Compound & Symmetry & Case & Theory & Remark & Result & lab value \\
\hline
tetragonal Ca$_2$HfTiO$_6$ & No. 87 & uniaxially strained by +2.4% along [100] & QSGW & - & calculated minimum direct band gap 5.795 eV & - \\
rhombohedral Cd$_2$SiGeO$_6$ & No. 148 & R-3 site ordering, fraction of unlike pairs = 100% & r2SCAN & - & formation energy per atom -1.94 eV atom⁻¹ & - \\
Rb2HgRuF6 & Fm-3m & - & PBEsol & - & volume per atom 20.9 Å³ per atom & - \\
rhombohedral C$_3$Ge$_3$Si$_2$ & No. 160 & - & PBEsol & - & density of electronic states g(E) within roughly 0.2 eV on either side of the Fermi level 0.230 states/eV per atom & - \\
monoclinic Hf$_4$Se$_5$S$_3$ & No. 6 & Pm site ordering, fraction of unlike pairs = 33% & HSE06+D3 & - & volume per atom 24.8 Å³ per atom & - \\
monoclinic GdSbO$_4$ & No. 13 & - & HSE12s & - & electron effective mass 0.44 m0 & - \\
wurtzite ZnSe & P63mc & -1.5% uniaxial strain along [1-100] & r2SCAN & - & orientationally averaged effective hole mass (harmonic average) 0.352 m0; strain-induced change in total energy 1.288 meV per atom; uniaxial stress (+ tensile, − compressive) -1.203 GPa & unstrained ZnSe (zincblende, F-43m): hole mass = 0.6 m_e \\
Hf3Zr2Se7Te3 & P3m1 & - & HSE06+D3(BJ) & - & density of electronic states g(E) within roughly 0.4 eV on either side of the Fermi level 0.114 states/eV per atom & - \\
orthorhombic AgAlO$_2$ & - & uniaxially strained by +1% along [010] & r2SCAN & - & maximum first-shell Al–neighbour separation r$_{max}$ 1.764 Å; avg. transverse strain ε$_T$ -0.405 % & - \\
IBr3 & P-1 & - & r2SCAN+D3(BJ) & doubtful & electron effective mass 0.39 m0 & - \\
tetragonal LaBi$_2$O$_4$Cl & No. 123 & biaxially strained by +1% in the (001) plane & PBEsol & - & orientationally averaged effective hole mass (harmonic average) 1.071 m0; median optical excitation energy 5.922 eV; strain-induced change in total energy 2.077 meV per atom; average of the two in-plane principal stresses (tension taken as positive) 2.100 GPa & - \\
rhombohedral ScZnGaO$_4$ & No. 160 & biaxially strained by +1.2% in the (0001) plane & r2SCAN & - & strain-induced change in total energy 2.931 meV per atom; average of the two in-plane principal stresses (tension taken as positive) 3.540 GPa & - \\
monoclinic SrMgAg$_2$Au$_3$ & No. 5 & keeping the CaMgAg$_2$Au$_3$ lattice & MACE-MPA-0 (machine-learned potential) & - & K$_0$ 85 GPa & - \\
orthorhombic Cr$_2$Ni$_2$AgAu$_3$ & No. 69 & - & HSE06 & doubtful & volume per atom 16.0 Å³ per atom & - \\
C5H5Br5 & P21/c & at 2 GPa & PBEsol0 & - & calculated minimum direct band gap 5.479 eV & - \\
VSn2PtSe8 & P3m1 & -1.6% uniaxial strain along [0001] & rVV10 & - & a 3.833 Å; unit-cell edge length c 22.68 Å; crystal density 6.420 g cm⁻³; average distance from each atom to its closest neighbor 2.668 Å; shortest V–neighbor distance in the first coordination shell 2.587 Å; maximum first-shell V–neighbour separation r$_{max}$ 2.614 Å & - \\
rhombohedral Mg$_2$GdPt$_9$ & No. 166 & - & PET-OMat-S (machine-learned potential) & without LO-TO splitting & ω$_{max}$(Γ) 247 cm-1 & - \\
IrNiPd4 & Amm2 & - & PBEsol & - & volume per atom 13.9 Å³ per atom & - \\
tetragonal K$_2$Na$_2$PoTe & No. 129 & - & HSE06 & - & calculated minimum direct band gap 2.160 eV & - \\
trigonal Hf$_4$SnS$_4$Se$_6$ & No. 156 & [1-100] axis strained by +3%, remaining dimensions unchanged & HSE06 & - & calculated minimum direct band gap 1.728 eV & - \\
OsIn2 & Fddd & - & PET-OMAD-S (machine-learned potential) & - & Hill shear modulus 46.54 GPa; Hill-averaged Young's modulus 126.4 GPa; Poisson's ratio (Voigt–Reuss–Hill average) 0.358; v$_L$ (polycrystal) 4.048 km/s; S-wave velocity of the polycrystalline material 1.902 km/s; elastic Debye temperature θ$_D$ 242.9 K & - \\
trigonal SrZn$_7$O$_8$ & No. 156 & keeping the CaZn$_7$O$_8$ lattice & HSE06 & - & calculated minimum direct band gap 2.708 eV & - \\
orthorhombic NbTa$_5$Mo$_6$ & No. 71 & shear strain of +5.4% between the [001] and [010] directions & r2SCAN & - & density of electronic states g(E) within roughly 0.4 eV on either side of the Fermi level 0.711 states/eV per atom; strain-induced change in total energy 9.135 meV per atom; shear stress 3.447 GPa & - \\
monoclinic CdTe$_2$O$_5$ & No. 15 & - & MS1 & - & formation energy per atom -1.13 eV atom⁻¹ & - \\